DFT results

Task: estimate the r2SCAN+rVV10 result for C2H9N9O (P-1).
Answer: E_above_hull 208 meV atom⁻¹, cohesive energy per atom 4.07 eV atom⁻¹ and mass density 1.72 g/cc

Task: estimate the r²SCAN result for orthorhombic BaCa<sub>2</sub>Ga<sub>4</sub> (Immm, No. 71).
Answer: L* (CIELAB colour) 72, CIELAB a* 3, CIELAB b* 4 and C* 5

Q: What does HSE give for monoclinic CaUBr<sub>6</sub> (C2/c, No. 15)?
A: The calculated bandgap is 3.04 eV.

Task: estimate the r²SCAN result for trigonal Hf<sub>2</sub>Zr<sub>3</sub>N<sub>4</sub> (P-3m1, No. 164).
Answer: Hf 5d projected DOS at the Fermi level (states/eV per Hf atom) 0.30, Zr 4d projected DOS at the Fermi level (states/eV per Zr atom) 0.86 and N 2p projected DOS at the Fermi level (states/eV per N atom) 0.11

Task: estimate the r2SCAN+rVV10 result for trigonal silver telluride (Ag<sub>2</sub>Te) (P-3m1, No. 164).
Answer: CBM effective mass 0.05 mₑ
When Ag2Te (β, Fm-3m) is measured, the electron mass is 0.11 m_e.

Task: estimate the r²SCAN result for Ag3S2Br2 (C2/m).
Answer: interband part of Im ε(ω) at a photon energy of 3 eV 1.5 and interband part of Im ε(ω) at a photon energy of 5 eV 5.4

Task: estimate the r²SCAN result for LaAg6Zn6 (Immm).
Answer: interband part of Im ε(ω) at a photon energy of 3 eV 6.8 and interband part of Im ε(ω) at a photon energy of 5 eV 5.4

Q: What does r2SCAN shifted to the HSE06 gap give for monoclinic Ba<sub>2</sub>Cu<sub>2</sub>ZrS<sub>5</sub> (C2/m, No. 12)?
A: The RI (long-wavelength limit) is 2.70, the electronic part of the relative permittivity (ε<sub>el</sub>) is 7.28, the RI at 589 nm is 2.93, the birefringence in the long-wavelength limit is 0.291, the Δn(589 nm) is 0.543 and the lowest photon energy with direct absorption coefficient α<sub>dir</sub> ≥ 1 μm⁻¹ is 1.25 eV.

Task: estimate the r²SCAN result for hexagonal Ta<sub>7</sub>Fe<sub>3</sub>B<sub>8</sub> (P6/mmm, No. 191).
Answer: bulk modulus B 281 GPa

Task: estimate the r²SCAN result for L10 NiCu (P4/mmm).
Answer: ⟨q<sub>Bader</sub>⟩(Ni) -0.04 e and ⟨q<sub>Bader</sub>⟩(Cu) 0.04 e

Q: What does r²SCAN give for orthorhombic CaLaCu<sub>4</sub> (Immm, No. 71)?
A: The unscreened intraband plasma energy is 4.44 eV, the lowest principal unscreened plasma frequency is 3.59 eV, the lowest volume plasmon energy E<sub>p</sub> is 7.43 eV, the localized surface plasmon resonance quality factor −ε<sub>1</sub>/ε<sub>2</sub> at 633 nm is 0.92, the solar absorptance α<sub>s</sub> (opaque) is 35 % and the visible transmittance T<sub>vis</sub> at a film thickness of 10 nm is 41 %.

Q: What does r²SCAN give for tetragonal Ca<sub>2</sub>Cu<sub>3</sub>AuGe<sub>4</sub> (P-4m2, No. 115)?
A: The unscreened intraband plasma energy is 5.83 eV, the lowest principal unscreened plasma frequency is 5.37 eV, the lowest volume plasmon energy E<sub>p</sub> is 14.41 eV, the localized surface plasmon resonance quality factor −ε<sub>1</sub>/ε<sub>2</sub> at 633 nm is 1.2, the solar absorptance α<sub>s</sub> (opaque) is 33 % and the visible transmittance T<sub>vis</sub> at a film thickness of 10 nm is 48 %.

Task: estimate the r²SCAN result for NbPt6In (P4/mmm).
Answer: bulk modulus B 238 GPa

Task: estimate the r2SCAN+rVV10 shifted to the HSE06 gap result for monoclinic CuAl<sub>2</sub>Br<sub>8</sub> (C2/m, No. 12).
Answer: calculated onset–gap separation (E<sub>onset</sub> − E<sub>gap</sub>) 0.05 eV, lowest photon energy with direct absorption coefficient α<sub>dir</sub> ≥ 10 μm⁻¹ 2.70 eV, direct absorption coefficient at 589 nm 0.00 per μm and ideal solar conversion efficiency of a 0.5 micron thick PV cell without phonon-assisted absorption 18.1 %

Q: What does r2SCAN+rVV10 shifted to the HSE06 gap give for monoclinic Rb<sub>2</sub>Tb<sub>2</sub>ZrS<sub>6</sub> (C2/m, No. 12)?
A: The index of refraction at 589 nm for light polarized perpendicular to the ab-plane is 2.22, the refractive index n<sub>a</sub> at 589 nm is 2.44 and the refractive index for 589 nm light polarised parallel to the b-axis is 2.45.

Q: What does r²SCAN give for Fr2SrTa2O7 (I4/mmm)?
A: The Ta 5d PDOS per atom integrated over occupied states is 2.4, the Ta 5d-band center vs. VBM (occupied states) is -3.62 eV, the O 2p PDOS per atom integrated over occupied states is 5.0 and the O 2p-band center vs. VBM (occupied states) is -2.19 eV.

Task: estimate the r²SCAN result for CsCuBeS2 (Cmme).
Answer: electron effective mass m<sub>n</sub>* (density of states) 0.54 mₑ, effective density of states in the conduction band at 300 K 1e+19 cm⁻³, energy distance from the lowest conduction band to the next 0.16 eV, m<sub>h</sub>* 0.76 mₑ, m*<sub>DOS</sub>,h 2.2 mₑ and effective density of states at the valence band edge at 300 K 7.9e+19 cm⁻³

Q: What does r²SCAN give for monoclinic Ba<sub>2</sub>Pt<sub>6</sub>SnAs (C2/m, No. 12)?
A: The enthalpy of formation is -0.73 eV atom⁻¹.

Q: What does r²SCAN give for tetragonal HfTi<sub>2</sub>V (P4/mmm, No. 123)?
A: The largest sphere-integrated spin magnetic moment is 2.18 μ_B.

Task: estimate the r2SCAN+rVV10 result for hexagonal Y<sub>6</sub>RhSb<sub>2</sub> (P-62m, No. 189).
Answer: Y 4d PDOS per atom integrated over occupied states 2.1, centroid of the occupied Y 4d PDOS (E<sub>F</sub> = 0) -1.88 eV, Rh 4d PDOS per atom integrated over occupied states 8.3, centroid of the occupied Rh 4d PDOS (E<sub>F</sub> = 0) -2.61 eV, Sb 5s PDOS per atom integrated over occupied states 1.5 and centroid of the occupied Sb 5s PDOS (E<sub>F</sub> = 0) -9.91 eV

Q: What does r2SCAN+rVV10 give for triclinic C<sub>26</sub>H<sub>16</sub>N<sub>2</sub>S<sub>2</sub> (P-1, No. 2)?
A: The C 2p PDOS per atom integrated over occupied states is 2.7, the C 2p-band center vs. VBM (occupied states) is -5.48 eV, the H 1s PDOS per atom integrated over occupied states is 0.7, the H 1s-band center vs. VBM (occupied states) is -6.62 eV, the N 2p PDOS per atom integrated over occupied states is 3.5 and the N 2p-band center vs. VBM (occupied states) is -4.13 eV.

Q: What does r2SCAN+U give for monoclinic PbNiCo<sub>3</sub>O<sub>8</sub> (C2/m, No. 12)?
A: The CBM effective mass is 0.69 mₑ.

Task: estimate the r²SCAN result for tetragonal Ba<sub>2</sub>Pt<sub>4</sub>GaGe<sub>3</sub> (P-4m2, No. 115).
Answer: real part of the dielectric function at 633 nm -7.6 and Im(ε) at 633 nm 14

Task: estimate the r2SCAN shifted to the HSE06 gap result for rhombohedral Ba<sub>3</sub>MgPtO<sub>6</sub> (R-3c, No. 167).
Answer: lowest photon energy with direct absorption coefficient α<sub>dir</sub> ≥ 1 μm⁻¹ 4.53 eV, calculated onset–gap separation (E<sub>onset</sub> − E<sub>gap</sub>) 0.13 eV, lowest photon energy with direct absorption coefficient α<sub>dir</sub> ≥ 10 μm⁻¹ 4.74 eV, direct absorption coefficient at 589 nm 0.00 per μm and ideal solar conversion efficiency of a 0.5 micron thick PV cell without phonon-assisted absorption 0.0 %

Task: estimate the r²SCAN result for tetragonal CrFe<sub>4</sub>Co (P4/mmm, No. 123).
Answer: R at λ = 450 nm 58 %, R at λ = 550 nm 54 %, R at λ = 633 nm 55 % and R at λ = 650 nm 56 %

Task: estimate the r²SCAN result for tetragonal In<sub>4</sub>Ga (P4/nbm, No. 125).
Answer: minimum In–Ga interatomic distance 2.91 Å

Q: What does r²SCAN give for orthorhombic CuMgPt<sub>2</sub>O<sub>6</sub> (Cmmm, No. 65)?
A: The dE_g/dP is 5.2 meV/GPa, the calculated dE_g/d ln V is -1.07 eV, the calculated a<sub>V</sub> (lowest direct gap) is -1.39 eV, the volume scaling exponent of the magnetic moment is 0.12 and the modulus of hydrostatic compression is 205 GPa.

Task: estimate the r²SCAN result for tetragonal Sr<sub>5</sub>Au<sub>3</sub> (I4/mcm, No. 140).
Answer: R at λ = 450 nm 67 %, R at λ = 550 nm 71 %, R at λ = 633 nm 71 % and R at λ = 650 nm 71 %

Task: estimate the r²SCAN result for trigonal Na<sub>2</sub>CoAgH<sub>6</sub> (P-3m1, No. 164).
Answer: EFG tensor eigenvalue V<sub>zz</sub> for Na 1.24 ×10²¹ V/m², (V<sub>xx</sub> − V<sub>yy</sub>)/V<sub>zz</sub> at the Na site 0.00, Na NQCC (absolute value) 3.11 MHz, position of the highest-frequency peak in the sodium NQR spectrum 1.56 MHz, EFG tensor eigenvalue V<sub>zz</sub> for Co 2.74 ×10²¹ V/m² and (V<sub>xx</sub> − V<sub>yy</sub>)/V<sub>zz</sub> at the Co site 0.00

Q: What does r²SCAN give for orthorhombic LiAcCd<sub>2</sub>O<sub>4</sub> (Cmcm, No. 63)?
A: The minimum Li–O interatomic distance is 1.88 Å, the minimum Cd–O interatomic distance is 2.22 Å and the minimum Ac–O interatomic distance is 2.58 Å.

Q: What does r²SCAN give for Ca2Sc2Sb2O (I4/mmm)?
A: The Ca 3d projected DOS at the Fermi level (states/eV per Ca atom) is 0.54, the Sc 3d projected DOS at the Fermi level (states/eV per Sc atom) is 0.86, the Sb 5s projected DOS at the Fermi level (states/eV per Sb atom) is 0.004, the Sb 5p projected DOS at the Fermi level (states/eV per Sb atom) is 0.074 and the O 2p projected DOS at the Fermi level (states/eV per O atom) is 0.045.

Task: estimate the r²SCAN result for tetragonal AcZnPa<sub>2</sub>N<sub>5</sub> (I4/mcm, No. 140).
Answer: Pa 6d PDOS per atom integrated over occupied states 1.8, Pa 6d-band center vs. VBM (occupied states) -3.26 eV, Pa 5f PDOS per atom integrated over occupied states 1.5, Pa 5f-band center vs. VBM (occupied states) -1.87 eV, N 2p PDOS per atom integrated over occupied states 3.9 and N 2p-band center vs. VBM (occupied states) -2.36 eV